Calculated properties

formula & symmetry & case & theory & remark & result \\
\hline
In2AlNAs2 & Imm2 & applied [001]–[010] shear of +1.2% & SCAN & - & N(E) within ~0.2 eV of EF 0.052 states/eV per atom \\
LiNO3 & R-3c & - & MACE-MPA-0 (machine-learned potential) & - & volume per atom 10.3 A^3/atom \\
Ni2GaSb & Pmn21 & (001)-plane biaxial strain: +2.4% & PBEsol & - & cell parameter a 3.756 angstrom; b-axis lattice constant 5.635 angstrom; lattice parameter c 5.599 angstrom; volumetric mass density 8.655 g/cc; average nearest-neighbour interatomic distance 2.445 angstrom; minimum first-shell distance around Sb 2.504 angstrom \\
TiNbGe2Si2 & F222 & - & PBEsol & - & volume per atom 14.9 A^3/atom \\
Ba2MnFeO6 & P4/mmm & - & MACE-MPA-0 (machine-learned potential) & - & volume per atom 13.0 A^3/atom \\
LaBi2FeO6 & R3 & - & LDA & doubtful & hole effective mass (harmonic mean over directions) 2.023 mₑ \\
CaOsO2S & P4/mmm & - & PBE & - & formation enthalpy -1.24 eV per atom \\
WMoO6 & Fm-3m & +2.4% biaxial strain in the (001) plane, other dimensions held & r2SCAN & - & ΔE vs. the undeformed cell 27.83 meV per atom; mean in-plane stress (negative in compression) 13.35 GPa \\